Crystal  Space group  Case  Method  Remark  Result  experimental value
ZrMoN2  P3m1  Hf substituting for Zr, 1 in 9  PBEsol  -  a 2.979 Å; cell parameter along the c axis 5.568 Å; mean dopant-site bond length (CN = 6) 2.261 Å; ΔV/V (per-atom volumes) -0.171 %  -
InGaTe5  I-4  (100) surface, 7.9 Å film  LDA  doubtful: it includes the strain energy of another functional's geometry  γ$_{surf}$ 0.32 J m-2  -
monoclinic Hf$_{6}$C$_{5}$(110)  C2/m  14.1 Å film  PBEsol  -  work function Φ 2.38 eV  -
RuAl2  P-3m1  (10-10) surface, 4.9 Å film  r²SCAN  -  N(E) within ~0.2 eV of E$_{F}$ 0.563 states/eV per atom  -
zinc-blende CdS  F-43m  -  PBE  -  theoretical E$_{g}$ (direct) 1.002 eV  band gap = 2.42 eV (sphalerite, 298 K)
monoclinic Ti$_{5}$CN$_{4}$  C2/m  neutral Ti vacancy defect (next to 1 C and 5 N), 30-atom cell, from the pure elements  PET-OMAD-S (machine-learned potential)  -  E$_{form}$ 4.45 eV  -
Ge$_{2}$SSe  -  Sb replacing S (site 1 of 2) in a sheet, 25% Sb  LDA  doubtful  work function Φ 4.55 eV  -
Cu1 Mg1 O2  Pmn2_1  (100)-oriented surface, slab thickness = 5.0 Å  SevenNet-0 (machine-learned potential)  -  γ$_{surf}$ 0.95 J m-2  -